Crystal & Case & Method & Remark & Result \\
\hline
β-Si3N4(0001) with 6.0 NH2 and 6.0 NH per nm² & reaction Si-N-H* + WF6 → Si-N-WF5* + HF (next cycle's ligand exchange; following N-H* + SiCl4 → N-SiCl3* + HCl and then N-SiCl3* + NH3 → N-SiCl2(NH2)* + HCl and then N-SiCl2(NH2)* + NH3 → N-SiCl(NH2)2* + HCl and then N-SiCl(NH2)2* + NH3 → N-Si(NH2)3* + HCl; the grafted Si is bonded to one NH of the surface), 1.50 nm² cell & r²SCAN+rVV10 & - & vibrational zero-point contribution to the energy barrier from the adsorbed state -0.15 eV; zero-point correction to E$_{TS}$ − E(separated reactants) -0.05 eV; ΔE$_{ZPE}$ for reactant adsorption before reaction 0.11 eV; zero-point contribution to the reaction energy, with reactants and products each at infinite separation -0.07 eV \\
monoclinic HfO$_2$ & osmium atom occupying a hafnium lattice site (Os$_{Hf}$), charge +3, spin 1/2, about C1 symmetry, nucleus: O with 1 Os at 1.96 Å and 2 Hf at 2.14 to 2.16 Å, 1.96 Å from the atom with the most spin & HSE06 hybrid DFT & - & ¹⁷O HFC principal value A$_{ii}$ (lowest in magnitude) 2.23 MHz; ¹⁷O A-tensor eigenvalue of intermediate magnitude 7.23 MHz; largest-magnitude principal value of the ¹⁷O hyperfine tensor -13.8 MHz; core-polarization contribution to the ¹⁷O isotropic hyperfine coupling constant 1.99 MHz \\
AbC AbC-stacked parallel bilayer of CaBr$_2$ with the CdI$_2$ layer structure & site order: bottom to top, uppercase = anion & rev-vdW-DF2 & not checked against measurements & calculated band gap 4.66 eV \\
near-interface oxygen interstitial in a-HfO$_2$/ML-MoS$_2$ & 0.4 Å into the monolayer MoS2 from interface 1, bonded to 3 Hf at charge +1, bonded to 3 Hf at charge -2 & TASK & one site in one model; a metastable level in HSE06; the glass itself may hold the carrier; its depth differs with its charge; the same calculation in HSE06 missed its lab check & trap level E$_t$(-1/-2) measured from E$_V$ of the MoS$_2$ monolayer 0.38 eV \\